Crystal & Space group & Method & Result \\
\hline
C$_{18}$H$_{12}$CrN$_3$O$_2$ & P-1, #2 & r2SCAN+rVV10 & nearest neighbours (H–C) 1.08 Å; nearest neighbours (C–O) 1.32 Å; nearest neighbours (N–C) 1.32 Å; nearest neighbours (C–C) 1.38 Å; nearest neighbours (N–Cr) 1.53 Å \\
FrTlCl$_2$ & R-3m, #166 & r2SCAN+rVV10 & nearest neighbours (Tl–Cl) 3.22 Å; nearest neighbours (Fr–Cl) 3.49 Å \\
WFe$_2$Zn & Fm-3m, #225 & DFT-r2SCAN & formation energy 0.12 eV per atom \\
ZrRh$_2$In$_2$ & P-3m1, #164 & DFT-r2SCAN & absorption of a small sphere in water (400 to 700 nm) 15 μm²/μm³; absorption of a small sphere in water (700 to 1350 nm) 7.1 μm²/μm³ \\
Rb$_2$K$_2$Sb$_2$O$_5$ & Cm, #8 & DFT-r2SCAN & electrons per atom (filled shells, Rb 4p) 6.0; band centre from the valence band top (filled shells, Rb 4p) -9.88 eV; electrons per atom (filled shells, K 3p) 6.0; band centre from the valence band top (filled shells, K 3p) -12.54 eV; electrons per atom (filled shells, Sb 5s) 1.3; band centre from the valence band top (filled shells, Sb 5s) -6.21 eV \\
YScPt$_4$Al$_2$ & P-6m2, #187 & DFT-r2SCAN & shear modulus 51.9 GPa; Young's modulus 139 GPa; Poisson ratio 0.34; density 11.3 g/cm³; hydrostatic bulk modulus 147 GPa; universal anisotropy index 0.07 \\
TmZnAl & P6$_3$/mmc, #194 & DFT-r2SCAN & plasma frequency 5.00 eV; rms Fermi velocity 5.51 ×10⁵ m/s; resistivity times mean free path 12.1 ×10⁻¹⁶ Ω m²; lowest plasma frequency 4.89 eV; highest plasma frequency 5.06 eV; resistivity times mean free path along best axis 11.4 ×10⁻¹⁶ Ω m² \\
AgMgGaTe3 & Cm & DFT-HSE06 & calculated band gap 1.06 eV \\